Computed values

With SevenNet-0 (machine-learned potential), we obtain for CuGaF4 (R-3m) a volume of 11 Å3/atom.

Calculations on Ag2TaNbO6 (R-3) with MACE-MPA-0 (machine-learned potential) yield a volume of 13 Å3/atom.